Relaxed structures from a DFT study of C on P's site next to a vacancy of P in InP (F-43m)

They can include metastable forms, forms that only their symmetry keeps from distorting, and reference structures, such as a clean host or a free molecule. Many lattices were held, and may come from another functional. Learned potentials proposed many of the starting structures, and made any amorphous part.

A supercell with the defect (1 C, 108 In and 106 P atoms, charge +1, net moment 1 μB), relaxed in HSE06:
215
Lattice="0 0 17.7201 0 17.7203 0 -17.7203 0 0" pbc="T T T"
In -8.866 2.956 0.003
In -17.718 5.921 0
In -11.813 5.907 0.004
In -5.907 5.922 0.005
In -14.766 8.856 0.003
In -8.856 8.87 0.007
In -2.946 8.887 0.039
In -11.818 11.816 0.006
In -5.873 11.814 0.036
In -0.001 11.769 0.046
In -14.783 14.769 0.046
In -8.865 14.759 0.001
In -11.809 17.718 0.003
In -5.947 17.717 0.005
P -4.444 1.495 1.441
P -16.258 1.462 1.497
P -10.337 1.474 1.482
P -13.295 4.425 1.484
P -7.387 4.437 1.473
P -1.476 4.444 1.48
P -16.241 7.384 1.483
P -10.335 7.388 1.481
P -4.427 7.391 1.485
P -13.291 10.334 1.479
P -7.37 10.344 1.49
P -1.493 10.368 1.542
P -16.289 13.296 1.52
P -10.335 13.286 1.483
P -13.281 16.236 1.485
P -7.392 16.237 1.483
P -4.353 13.271 1.567
In -5.902 14.775 2.946
In -8.865 0 2.962
In -11.821 2.943 2.96
In -17.718 2.979 2.951
In -5.925 2.972 2.966
In -14.764 5.913 2.959
In -8.856 5.917 2.962
In -2.951 5.921 2.963
In -17.709 8.867 2.961
In -11.813 8.861 2.962
In -5.866 8.895 2.97
In -14.768 11.783 2.969
In -8.852 11.819 2.963
In -11.81 14.754 2.966
In -14.781 17.675 2.952
In -3.095 0.152 3.086
In -2.734 11.958 3.163
In -17.675 14.328 3.394
P -13.314 1.453 4.424
P -7.358 1.451 4.434
P -1.436 1.474 4.442
P -16.241 4.433 4.435
P -10.335 4.424 4.43
P -4.424 4.428 4.429
P -13.301 7.397 4.439
P -7.364 7.4 4.425
P -1.476 7.392 4.436
P -10.331 10.34 4.432
P -4.375 10.39 4.418
P -13.299 13.286 4.434
P -7.361 13.29 4.43
P -16.288 16.201 4.424
P -10.335 16.237 4.434
P -4.344 16.156 4.439
P -16.293 10.377 4.456
C -1.477 13.235 4.485
In -0.177 11.925 5.796
In -2.736 14.559 5.759
In -14.769 2.948 5.906
In -8.852 2.942 5.904
In -2.954 2.961 5.918
In -11.817 5.91 5.906
In -5.908 5.91 5.908
In -0.001 5.915 5.907
In -14.793 8.888 5.905
In -8.854 8.861 5.908
In -2.963 8.871 5.91
In -11.813 11.811 5.91
In -5.881 11.807 5.914
In -14.768 14.752 5.937
In -8.851 14.758 5.902
In -11.818 17.715 5.904
In -5.864 17.682 5.898
In 0 17.676 5.949
P -16.293 13.265 7.343
P -4.374 13.303 7.33
P -1.492 16.179 7.35
P -16.244 1.468 7.381
P -10.337 1.469 7.377
P -4.419 1.463 7.376
P -13.292 4.425 7.38
P -7.382 4.425 7.378
P -1.469 4.43 7.384
P -16.244 7.387 7.382
P -10.335 7.383 7.381
P -4.431 7.383 7.383
P -13.293 10.338 7.383
P -7.377 10.34 7.38
P -1.481 10.359 7.361
P -10.331 13.289 7.381
P -13.291 16.242 7.386
P -7.366 16.232 7.372
In 0 8.884 8.837
In -14.793 11.815 8.832
In -2.963 11.81 8.849
In -5.866 14.75 8.823
In -8.853 17.713 8.849
In -2.944 17.681 8.831
In -5.904 2.948 8.852
In 0.001 2.947 8.861
In -11.811 2.951 8.857
In -14.767 5.908 8.857
In -8.86 5.904 8.857
In -2.953 5.911 8.858
In -11.814 8.862 8.858
In -5.909 8.859 8.86
In -8.855 11.812 8.859
In -17.709 14.759 8.852
In -11.813 14.758 8.859
In -14.766 17.718 8.864
P -13.289 1.474 10.337
P -7.385 1.474 10.328
P -1.483 1.459 10.318
P -16.245 4.428 10.335
P -10.338 4.428 10.335
P -4.43 4.429 10.329
P -13.291 7.384 10.337
P -7.385 7.382 10.337
P -1.472 7.396 10.323
P -16.244 10.339 10.334
P -10.335 10.339 10.336
P -4.432 10.337 10.337
P -13.302 13.282 10.324
P -7.364 13.296 10.319
P -1.476 13.284 10.327
P -16.241 16.238 10.336
P -10.336 16.241 10.331
P -4.427 16.236 10.329
In -17.718 0 11.799
In -2.951 2.95 11.797
In -14.764 2.954 11.811
In -8.861 2.952 11.809
In -11.813 5.908 11.812
In -5.906 5.908 11.811
In 0 5.915 11.805
In -14.767 8.864 11.812
In -8.86 8.862 11.815
In -2.954 8.861 11.807
In -11.817 11.814 11.81
In -5.909 11.812 11.809
In -0.001 11.815 11.805
In -14.764 14.762 11.809
In -8.858 14.758 11.801
In -2.952 14.757 11.797
In -11.814 17.716 11.814
In -5.907 17.716 11.798
P -16.247 1.471 13.29
P -10.34 1.476 13.289
P -4.438 1.481 13.278
P -13.291 4.429 13.291
P -7.386 4.431 13.288
P -1.485 4.438 13.282
P -16.245 7.385 13.292
P -10.338 7.385 13.292
P -4.431 7.39 13.29
P -13.293 10.341 13.296
P -7.383 10.341 13.294
P -1.468 10.333 13.288
P -16.242 13.287 13.289
P -10.336 13.291 13.296
P -4.425 13.29 13.291
P -13.296 16.238 13.297
P -7.389 16.248 13.281
P -1.477 16.24 13.274
In -2.948 0.006 14.724
In -17.711 2.973 14.748
In -5.93 14.753 14.744
In 0.001 14.773 14.742
In -14.77 0.001 14.771
In -11.816 2.954 14.766
In -5.908 2.958 14.762
In -14.764 5.909 14.766
In -8.861 5.911 14.768
In -2.951 5.923 14.769
In -11.812 8.863 14.769
In -5.905 8.866 14.771
In 0.001 8.859 14.773
In -14.769 11.815 14.773
In -8.854 11.815 14.776
In -2.955 11.797 14.755
In -11.822 14.76 14.777
In -8.867 17.718 14.764
P -13.293 1.471 16.25
P -7.389 1.481 16.238
P -1.51 1.496 16.224
P -16.247 4.43 16.249
P -10.34 4.43 16.244
P -4.438 4.443 16.239
P -13.289 7.383 16.246
P -7.385 7.391 16.246
P -1.436 13.274 16.243
P -10.337 16.239 16.246
P -4.45 16.28 16.219
P -1.483 7.402 16.261
P -16.245 10.339 16.252
P -10.338 10.343 16.251
P -4.42 10.342 16.256
P -13.315 13.298 16.268
P -7.361 13.285 16.268
P -16.265 16.227 16.266
In -3.133 14.599 17.542
In -17.7 0.078 17.654
In -14.767 2.953 17.718
In -2.95 2.995 17.714
